DFT results

tetragonal Hf₂Ti₂VN₅ (I4/mmm, no. 139)
functional: LAK
remark: doubtful: the cells may be in different spin or electronic states, so their differences needn't come from the stated change
density of states within about 0.2 eV of the Fermi level: 0.455 states/eV per atom

hexagonal InSn₂N (P6₃/mmc, no. 194)
functional: DFT (PBE)
remark: doubtful: the k-mesh, or the interpolation on it, may be too coarse
density of states within about 0.2 eV of the Fermi level: 0.380 states/eV per atom